DFT results

[r²SCAN] ordered Hf0.5Ti0.5Se2 (No. 6): theoretical Eg = 0.6 eV